single oxygen vacancy flanked by 2 N that substitute for 2 O, near the interface of amorphous Al2O3 on amorphous InGaZnO4, 0.4 Å into the amorphous Al2O3 from interface 2
functional: HSE
remark: one site in one model
net spin moment (charge state +4): 0.00 μB

a regular Ga atom (as a self-trapping site) near the interface of amorphous SiO2 on amorphous InGaZnO4 (model 2), 4.2 Å into the amorphous InGaZnO4 from interface 1, at a site bonded to 4 O
functional: HSE
remark: one site in one model
net spin moment (charge state 0): 0.00 μB

C vacancy with N in place of Si beside it near the interface of SiO2 on the polar faces of 4H-SiC, 3.8 Å into the 4H-SiC from interface 1, the Si face, (0001), of 4H-SiC against SiO2
functional: HSE
remark: one site in one model; the defect moves or rebonds away from this site; a broken-symmetry spin state
net spin moment (charge state 0): 1 μB
largest Hirshfeld spin of one atom, on C (charge state 0): 0.61 μB

O dangling bond (backed by one Si) with F in place of the O near the interface of SiO2 on Si(001) (model 3), 5.4 Å into the amorphous SiO2 from interface 1
functional: HSE
remark: one site in one model
net spin moment (charge state 0): 0.00 μB
length of the F atom's shortest bond, to Si (charge state 0): 1.577 Å
intrinsic atomic orbital (IAO) charge of the F atom (charge state 0): -0.55 e

free-standing ML 2H-MoS2 containing a same-plane V_SV_S divacancy
functional: HSE
remark: such sites, shapes and spins missed their lab check
net spin moment (charge +1): 1 μB
net spin moment (charge 0): 0.0 μB
net spin moment (charge -1): 1 μB
net spin moment (charge -2): 2 μB

oxygen vacancy with incorporated nitrogen near the interface between amorphous HfO2 and the amorphous In3GaZn2O8 beneath it, 2.9 Å into the amorphous In3GaZn2O8 from interface 1
functional: HSE
remark: one site in one model
net spin moment (charge state +1): 0.00 μB
length of the N atom's shortest bond, to O (charge state +1): 1.502 Å
intrinsic atomic orbital (IAO) charge of the N atom (charge state +1): -0.57 e